First-principles data

Compound & Symmetry & Functional & Remark & Heat of formation [eV/atom] \\
\hline
ZrHf$_{2}$CN & R3m & optB88-vdW & doubtful: it includes the strain energy of another functional's geometry & -1.3 \\
ordered Hf$_{0.5}$Zr$_{0.5}$Ru & Fm$\bar{3}$m & DFT (PBEsol) & doubtful: it includes the strain energy of another functional's geometry & -0.7 \\
Sc$_{5}$YN$_{6}$ & P$\bar{3}$m1 & DFT (PBEsol) & - & -2.0 \\
BiSbSe$_{2}$I$_{2}$ & P2$_{1}$/m & PBE+D4 & doubtful: it includes the strain energy of another functional's geometry & -0.5 \\